Calculated properties

| crystal | symmetry | theory | result |
|---|---|---|---|
| HfSiC2 | P3m1 | PBEsol on HSE06 bands with spin–orbit coupling | hole mobility at 300 K (in the basal plane) 33.58 cm²/(V s); hole mobility at 300 K (along c) 17.46 cm²/(V s); hole mobility at 300 K (along the stress) 33.58 cm²/(V s); hole mobility at 300 K (across the stress, on average) 25.52 cm²/(V s) |
| GaBP2 | P3m1 | PBEsol on HSE06 bands with spin–orbit coupling | hole mobility at 300 K (in the basal plane) 757.0 cm²/(V s); hole mobility at 300 K (along c) 388.7 cm²/(V s); hole mobility at 300 K (in the strained plane, on average) 757.0 cm²/(V s); hole mobility at 300 K (normal to the strained plane) 388.7 cm²/(V s) |